| compound | system | method | remark | atoms-in-molecules (AIM) charge of the reacting O atom at the transition state [e] | atoms-in-molecules (AIM) charge of the reacting Mo atom at the transition state [e] | atoms-in-molecules (AIM) charge of the reacting C atom at the transition state [e] |
|---|---|---|---|---|---|---|
| amorphous SiO₂ surface with an OH density of 4.1 nm⁻² | reaction Mo(CO)6 → Mo(CO)5* + CO at a full inhibitor layer of (dimethylamino)dimethyl(octyl)silane (bound by SiMe2(nOct)(NMe2) + H* → SiC10H23* + C2H7N; 2.8 per nm²), less one molecule per cell,, 1.45 nm² cell | r²SCAN+rVV10 | one patch of a glass that a learned potential made; the reference layer relaxed to a lower form; the slab has a lower form | -1.49 | 1.46 | 1.16 |